Formula	Symmetry	Case	expt.	Theory	Remark	Result
orthorhombic TiWO₅	#26	-	-	PET-OMat-S (machine-learned potential)	-	isotropic shear modulus μ (Hill approximation) 11.37 GPa; VRH-averaged elastic modulus E 28.71 GPa; Hill-averaged Poisson ratio 0.263; polycrystalline longitudinal sound velocity 2.832 km s⁻¹; transverse elastic wave velocity in the polycrystal 1.607 km s⁻¹; elastic Debye temperature θ_D 207.7 K
monoclinic HfZrN	#6	-	-	WC	-	density of states N(E) averaged over approximately E_F ± 0.4 eV 0.474 states/eV per atom
trigonal NaLi₂H₃	#164	-1% uniaxial deformation along [112̄0]	-	PBE+D4	-	mean electronic dielectric constant ε_∞ 3.717
pyrite-type magnesium ditelluride	-	biaxial ε_∥ = +1.5%, (111) plane	-	GGA-PBEsol	-	total energy per atom referenced to zero strain 3.049 meV/atom; average of the two in-plane principal stresses (tension taken as positive) 1.127 GPa
rhombohedral SrAl₂SnO₆	#155	-	-	rigid-ion Morse (force field)	-	cell volume per atom 10.5 Å^3/atom
orthorhombic ordered Ta₀.₅Nb₀.₅N	#44	biaxial ε_∥ = -1.5%, (001) plane	-	GGA-PBEsol	-	a-axis lattice constant 2.842 angstrom; b 2.843 angstrom; lattice constant c 10.29 angstrom; mass density 12.06 g/cm^3; mean nearest-neighbour distance 2.181 angstrom; minimum first-shell coordination distance d_min of Nb 2.185 angstrom
orthorhombic ordered Mg₀.₆₂₅Cd₀.₃₇₅S	#16	+1% uniaxial deformation along [100]	-	GGA-PBEsol	-	cell volume per atom 23.4 Å^3/atom
hexagonal chromium mononitride	#187	-	-	GGA-PBEsol	-	density of states N(E) averaged over approximately E_F ± 0.2 eV 0.660 states/eV per atom; mean Fermi speed 3.498 10⁵ m/s
orthorhombic niobium(V) oxide	#59	-	Nb2O5 (phase not stated): formation enthalpy -1896.5 kJ/mol	GGA-PBEsol	-	ΔH_f -2.73 eV per atom
monoclinic Ge₁₃C₃	#8	-	-	GFN1-xTB (tight binding)	doubtful: it relaxed to a cell whose proportions differ from the given one's by over 8%	B_0 70 GPa
cubic ordered Cd₀.₂₅Zn₀.₇₅S	#215	using the CdZn₃Se₄ cell parameters	-	r2SCAN+D3(BJ)	-	B_0 38 GPa
hexagonal GdCuSn	#186	+1% uniaxial deformation along [11̄00]	-	MACE-MPA-0 (machine-learned potential)	-	cell volume per atom 22.4 Å^3/atom
Li2TaPO6	R3	-	-	GGA-PBE	-	ΔH_f -2.29 eV per atom
tetragonal GeWO₅	#107	8 GPa	-	HSE06@PBE	-	theoretical lowest direct band-gap energy E_dir 4.257 eV
tetragonal ordered Sn₀.₅Ge₀.₅	#119	2 GPa	-	PBEsol+SOC	-	density of states N(E) averaged over approximately E_F ± 0.2 eV 0.412 states/eV per atom; mean Fermi speed 12.79 10⁵ m/s
Ga2NP	R3m	at 6 GPa	-	DFT-LDA	-	density of states N(E) averaged over approximately E_F ± 0.2 eV 0.075 states/eV per atom
tetragonal Ba₂SrZr₃O₉	#123	-	-	GGA-PBEsol	-	mass density 5.947 g/cm^3; mean nearest-neighbour distance 2.250 angstrom; a-axis lattice constant 4.172 angstrom; lattice constant c 12.51 angstrom; average Zr-site bond length (6 nearest neighbors) 2.086 angstrom
trigonal Hf₂ZrMoN₄	#156	+2% biaxial strain in (0001), no Poisson relaxation	-	r2SCAN+rVV10	-	density of states N(E) averaged over approximately E_F ± 0.2 eV 0.351 states/eV per atom
tetragonal Gd₂HfRh₅B₂	#127	-	-	PBE+U	-	magnetic moment 1.41 μ_B/atom
hexagonal Cu₆Ir₃Pt	#187	4 GPa	-	PBE+D3(BJ)-ATM	-	cell volume per atom 12.8 Å^3/atom
monoclinic ordered Sn₀.₇₅Ge₀.₂₅O₂	#12	biaxial ε_∥ = +4.5%, (010) plane	-	rigid-ion Morse (force field)	-	total energy per atom referenced to zero strain 55.10 meV/atom; average of the two in-plane principal stresses (tension taken as positive) 15.80 GPa
TiMoN2	P-6	+3% biaxial strain in the (0001) plane	-	PET-OMat-S (machine-learned potential)	-	cell volume per atom 11.0 Å^3/atom
orthorhombic SnGeSi₄	#44	biaxial ε_∥ = -0.75%, (001) plane	-	GGA-PBEsol	-	lowest q = 0 optical phonon frequency ν_opt (minus sign if imaginary) 69.91 cm-1
orthorhombic ordered Zr₀.₇₅Ti₀.₂₅O₂	#38	8 GPa	-	DFT-LDA	-	electron effective mass 1.16 m₀